Computed values

formula & symmetry & system & theory & lowest zone-centre optic mode frequency (negative when imaginary) [cm⁻¹] \\
\hline
Pd$_5$Si & C2/m & - & SevenNet-l3i5 (machine-learned potential) & 45.44 \\
HfTiW$_2$Si$_4$ & Pmmm & - & MACE-MPA-0 (machine-learned potential) & -130.0 \\
In$_4$P$_2$NSb & Pmm2 & - & PBEsol & 38.40 \\
Sc4AgHg2In & R-3m & - & PET-OMat-S (machine-learned potential) & 52.17 \\
Sr$_2$HfSbO$_6$ & P2$_1$/c & - & MACE-MPA-0 (machine-learned potential) & -54.87 \\
SrGeF & R$\bar{3}$m & - & PBEsol & 89.48 \\
PbCd$_3$SeTe$_3$ & Pmm2 & - & PET-OMat-S (machine-learned potential) & 21.62 \\
hcp Ru & P63/mmc & - & PBEsol & 201.7 \\
Hg$_3$ZnSTe$_3$ & R3m & - & PBEsol & 15.12 \\
CaRuN$_3$ & Cmcm & - & PET-OMat-S (machine-learned potential) & -128.3 \\
Pb4N2HCl & R-3m & - & PET-OMAD-S (machine-learned potential) & 19.59 \\
C$_{22}$H$_{14}$N$_2$ & P2$_1$/c & at 2 GPa & HSE06+D3(BJ) & 49.46 \\